Computed values

1. Ga3AsSb2 [P3m1, trigonal], neutral interstitial H, 24-atom simulation cell: DFT (PBEsol) near-Fermi-level density of states (DOS, window half-width ≈ 0.4 eV) 0.123 states/eV per atom